PBEsol+U gives CdCr₂S₄ thiospinel (no spin) (remark: doubtful: it includes the strain energy of another functional's geometry) a total energy with respect to the ferromagnetically initialized calculation of 2769 meV per Cr atom.

AM05 gives rhombohedral AgCrS₂ (R3m) (no spin) (remark: doubtful: it includes the strain energy of another functional's geometry) a total energy with respect to the ferromagnetically initialized calculation of 495.6 meV per Cr atom.

PBEsol gives Zr2CrB2 (P4/mbm) (no spin) (remark: doubtful: it includes the strain energy of another functional's geometry) a total energy with respect to the ferromagnetically initialized calculation of -9.31 meV per Cr atom.

LDA predicts that cubic AuCr₄InS₈ (F4̄3m) (spins alternating (001) planes) (remark: doubtful: it includes the strain energy of another functional's geometry) has a total energy with respect to the ferromagnetically initialized calculation of 33.06 meV per Cr atom.

revPBE predicts that CrTe2 (Pa-3) (no spin) (remark: doubtful: it includes the strain energy of another functional's geometry) has a total energy with respect to the ferromagnetically initialized calculation of 973.6 meV per Cr atom.

WC gives CrTaN2 (P4/mmm) (spins alternating (001) planes) (remark: doubtful: it includes the strain energy of another functional's geometry) a total energy with respect to the ferromagnetically initialized calculation of 90.50 meV per Cr atom.

r2SCAN gives CrNbS4 (Cmmm) (no spin) (remark: doubtful: it includes the strain energy of another functional's geometry) a total energy with respect to the ferromagnetically initialized calculation of 1208 meV per Cr atom.

r2SCAN gives hexagonal CrSi (P6₃/mmc) (spins alternating (0001) planes) (remark: doubtful: it includes the strain energy of another functional's geometry) a total energy with respect to the ferromagnetically initialized calculation of 17.00 meV per Cr atom.

optB86b-vdW+U gives KNaCr2Se4 (C2/m) (spins alternating (010) planes) (remark: doubtful: it includes the strain energy of another functional's geometry) a total energy with respect to the ferromagnetically initialized calculation of 68.41 meV per Cr atom.

LDA predicts that NiAs-type CrTe (no spin) (remark: doubtful: it includes the strain energy of another functional's geometry) has a total energy with respect to the ferromagnetically initialized calculation of -172.1 meV per Cr atom.

r2SCAN predicts that LiCr3O8 (Pnnm) (no spin) has a total energy with respect to the ferromagnetically initialized calculation of 608.9 meV per Cr atom.

r2SCAN gives rhombohedral CaCr₄S₈ (R3̄m) (no spin) (remark: doubtful: it includes the strain energy of another functional's geometry) a total energy with respect to the ferromagnetically initialized calculation of 1438 meV per Cr atom.

TPSS gives orthorhombic CrInO₃ (Pna2₁) (spins alternating (010) planes) (remark: doubtful: it includes the strain energy of another functional's geometry) a total energy with respect to the ferromagnetically initialized calculation of -41.44 meV per Cr atom.

PBEsol+U predicts that orthorhombic perovskite CrLaO₃ (spins alternating (001) planes) (remark: doubtful: it includes the strain energy of another functional's geometry) has a total energy with respect to the ferromagnetically initialized calculation of -29.64 meV per Cr atom.

PBEsol predicts that rhombohedral C₂CrTa (R3̄m) (no spin) has a total energy with respect to the ferromagnetically initialized calculation of 86.81 meV per Cr atom.

PBE gives O3-CrKS₂ (no spin) a total energy with respect to the ferromagnetically initialized calculation of 1357 meV per Cr atom.

LDA predicts that tetragonal C₃Cr₂N₃Zr₄ (P4mm) (spins alternating (100) planes) (remark: doubtful: it includes the strain energy of another functional's geometry) has a total energy with respect to the ferromagnetically initialized calculation of 10.50 meV per Cr atom.

WC gives rhombohedral AgCrSe₂ (R3m) (spins alternating (10-11) planes) (remark: doubtful: it includes the strain energy of another functional's geometry) a total energy with respect to the ferromagnetically initialized calculation of 23.78 meV per Cr atom.

PBE gives CrNbO4 (Cmmm) (no spin) a total energy with respect to the ferromagnetically initialized calculation of 1294 meV per Cr atom.

RPBE gives trirutile Cr₂O₆W (spins alternating (100) planes) (remark: doubtful: it includes the strain energy of another functional's geometry) a total energy with respect to the ferromagnetically initialized calculation of 27.86 meV per Cr atom.

PBEsol gives orthorhombic BrCrS (Pmmn) (spins alternating (010) planes) (remark: doubtful: it includes the strain energy of another functional's geometry) a total energy with respect to the ferromagnetically initialized calculation of 62.05 meV per Cr atom.

LAK predicts that MgCr4O8 (F-43m) (no spin) (remark: doubtful: it includes the strain energy of another functional's geometry) has a total energy with respect to the ferromagnetically initialized calculation of 1509 meV per Cr atom.

LDA gives hexagonal Cl₃CrCs (P6₃/mmc) (no spin) (remark: doubtful: it includes the strain energy of another functional's geometry) a total energy with respect to the ferromagnetically initialized calculation of 839.3 meV per Cr atom.

LDA gives hexagonal CrNb₃S₆ (P6₃22) (no spin) (remark: doubtful: it includes the strain energy of another functional's geometry) a total energy with respect to the ferromagnetically initialized calculation of -236.4 meV per Cr atom.